First-principles data

At the HSE06 ΔSCF on r2SCAN+rVV10 geometries level, a surface Zn atom (bonded to 3 O, and to O of the adsorbate; 0.9 Å below the adsorbate-free surface's top heavy atom) beside the adsorbed product of the step O-AlMeCl* + H2O → O-AlCl(OH)* + CH4 (earlier: AlMe2Cl monomer binds at O-H and loses Me as CH4) on amorphous InGaZnO4 with 6.9 OH per nm² (coverage 0.86 per nm²) (remark: its lab check passed, but had no case like this; one small patch, and a learned potential made the glass; the surface is metastable, as it has a lower form; the product may have lower forms) shows a Zn 2p3/2 binding energy shift relative to the substrate peak of 0.68 eV.
At the HSE06 ΔSCF on r2SCAN+rVV10 geometries level, a surface Zn atom (bonded to 3 O, and to Cl of the adsorbate; 1.4 Å below the adsorbate-free surface's top heavy atom) beside the adsorbed product of the step O-H* + AlCl3 → O-AlCl2* + HCl on hydroxylated wurtzite ZnO(0001) (5.6 bridging OH/nm²) (surface coverage 0.92 nm⁻²) (remark: its lab check passed, but had no case like this; the slab has an unscreened polarization field; the slab's own field lowers the top's lines by roughly 0.2 eV against the substrate's; the product may have lower forms) shows a Zn 2p3/2 binding energy shift relative to the substrate peak of 0.49 eV.